Cd3ZnSeTe3 in R3m, No. 160
functional: HISS
lowest q = 0 optical phonon frequency ν_opt (minus sign if imaginary): 27.51 1/cm

aluminum antimonate in P2/c, No. 13
functional: HSE
heat of formation: -2.13 eV/atom